formula	symmetry	measured	method	remark	result
Ge₃O₈Rh	Cmmm	-	r²SCAN	-	max. atomic moment 0.51 Bohr magnetons; saturation magnetic polarisation J_s 0.00 T; magnetic energy difference ΔE = E_other − E_FM (lowest-energy other order) -5 meV per magnetic atom
Gd2PbGe2	P4/mbm	-	r²SCAN	-	max. atomic moment 7.16 Bohr magnetons; saturation magnetic polarisation J_s 0.00 T; Fermi-level spin polarization magnitude 0.0 %; magnetic energy difference ΔE = E_other − E_FM (lowest-energy other order) -29 meV per magnetic atom
neptunium(III) fluoride	P6₃/mmc	-	r²SCAN	-	max. atomic moment 3.50 Bohr magnetons; saturation magnetic polarisation J_s 0.87 T; magnetic energy difference ΔE = E_other − E_FM (lowest-energy other order) 1 meV per magnetic atom
Gd₅La₃Mg₄Ni₆	Cm	-	r²SCAN	-	max. atomic moment 7.17 Bohr magnetons; Fermi-level spin polarization magnitude 0.0 %
Co₂NiO₆Re	R3	-	r2SCAN+U	-	max. atomic moment 2.55 Bohr magnetons; saturation magnetic polarisation J_s 0.34 T; Fermi-level spin polarization magnitude 100 %; magnetic energy difference ΔE = E_other − E_FM (lowest-energy other order) -14 meV per magnetic atom
Ba₂F₆Ni	I4/mmm	ordered moment = 1.9 μB (tetragonal, for Ni, 4.2 K)	r2SCAN+rVV10	-	max. atomic moment 1.66 Bohr magnetons; saturation magnetic polarisation J_s 0.00 T; magnetic energy difference ΔE = E_other − E_FM (lowest-energy other order) -81 meV per magnetic atom
neptunium(V) fluoride	I4/m	-	r²SCAN	-	max. atomic moment 1.74 Bohr magnetons; saturation magnetic polarisation J_s 0.00 T
MnCu4Sb2	R-3m	-	r2SCAN+rVV10	-	max. atomic moment 4.20 Bohr magnetons; saturation magnetic polarisation J_s 0.43 T; Fermi-level spin polarization magnitude 27 %; magnetic energy difference ΔE = E_other − E_FM (lowest-energy other order) 18 meV per magnetic atom
CoTcSb2O6	R3	-	r²SCAN	-	max. atomic moment 2.58 Bohr magnetons; saturation magnetic polarisation J_s 0.00 T; magnetic energy difference ΔE = E_other − E_FM (lowest-energy other order) -2.4 meV per magnetic atom
MgNiIrGa	F-43m	-	r²SCAN	-	max. atomic moment 0.30 Bohr magnetons; saturation magnetic polarisation J_s 0.07 T; Fermi-level spin polarization magnitude 30 %; magnetic energy difference ΔE = E_other − E_FM (lowest-energy other order) 6.1 meV per magnetic atom
As₃Ba₂BiMn₂	Imm2	-	r²SCAN	-	max. atomic moment 4.02 Bohr magnetons; saturation magnetic polarisation J_s 0.00 T; magnetic energy difference ΔE = E_other − E_FM (lowest-energy other order) -402 meV per magnetic atom
1T-manganese diselenide	-	MnSe2 (P-3m1): saturation moment per atom = 1.3 μB (monolayer, film, approximate, MBE-grown on GaSe-seeded GaAs); MnSe2 (pyrite, Pa-3): ordered moment = 5 μB (for Mn)	r²SCAN	the magnetic order is undecided	max. atomic moment 3.31 Bohr magnetons; saturation magnetic polarisation J_s 0.53 T; Fermi-level spin polarization magnitude 99 %; magnetic energy difference ΔE = E_other − E_FM (lowest-energy other order) 4 meV per magnetic atom